crystal  space group  system  functional  work function Φ [eV]
La2GaAl5  Amm2  (010) surface, 9.9 Å film  rev-vdW-DF2  3.60
BaMn2C2  I4/mmm  (100) slab, d_slab = 8.9 Å  LDA  2.91
Ti3Mo2Pt  P4/mmm  (110) surface, 6.7 Å film  r2SCAN+SOC  4.46
IrRh4  I4/m  (110) slab, d_slab = 12.7 Å  HSE06  4.61